Calculated properties

## SnNH in P2_13, No. 198
vdW-DF3-opt2 results
magnetic moment: 0.00 μB per atom

## LiTiIn2 in P4/mmm, No. 123
r2SCAN meta-GGA results
magnetic moment: 0.12 μB per atom

## KBi in P2_1/c, No. 14
r²SCAN+rVV10 results
magnetic moment: 0.00 μB per atom

## TiSnS3 in P-31m, No. 162
r²SCAN+rVV10 results
magnetic moment: 0.00 μB per atom

## SrTiF6 in Fm-3m
r²SCAN0 results
magnetic moment: 0.00 μB per atom

## Rb3AuC4 in R-3m, No. 166
r2SCAN meta-GGA results
magnetic moment: 0.00 μB per atom

## LiTiVO5 in Aem2
r2SCAN meta-GGA results
magnetic moment: 0.00 μB per atom

## YZrSb in I4/mmm, No. 139
r2SCAN meta-GGA results
remark: the magnetic order is undecided
magnetic moment: 0.13 μB per atom

## UNi2Si2 in P4/nmm, No. 129
r2SCAN meta-GGA results
magnetic moment: 0.00 μB per atom

## RbCr2F6 in F222, No. 22
r²SCAN+U results
magnetic moment: 0.00 μB per atom

## As2S3 (diarsenic trisulfide) in P4_132, No. 213
r2SCAN meta-GGA results
magnetic moment: 0.00 μB per atom

## BaCd2Ge2 in I4/mmm, No. 139
r2SCAN meta-GGA results
magnetic moment: 0.00 μB per atom

## TbPdAuGe in Pna2_1, No. 33
DFT (PBE) results
remark: 4f moments left out
magnetic moment: 0.00 μB per atom

## CoCl2 in I41/amd
r²SCAN+rVV10 results
magnetic moment: 1.00 μB per atom

## Li4(BF4)3F in R3, No. 146
DFT (PBE) results
magnetic moment: 0.00 μB per atom

## NaMoF4 in P2_1/c, No. 14
r²SCAN+U results
magnetic moment: 0.00 μB per atom